DFT results

At the SevenNet-0 (machine-learned potential) level, Co$_{3}$Cu$_{2}$ (space group Fmmm, no. 69) (5 GPa) shows a volume of 11.0 Å³ per atom.
At the PET-MAD-S 1.6 (machine-learned potential) level, AuPt$_{2}$Ni$_{2}$Sc (space group Imm2, no. 44) ((001) in-plane biaxial strain of +2.4%) shows a volume of 15.4 Å³ per atom.
At the HSEsol level, Sn$_{2}$TiS$_{6}$ (space group P$\bar{3}$1m, no. 162) shows a calculated electronic band gap of 0.88 eV.
According to PET-MAD-S 1.6 (machine-learned potential), TiTaCo (space group Fmmm) (+3% biaxial strain in the (010) plane) has a volume of 15.2 Å³ per atom.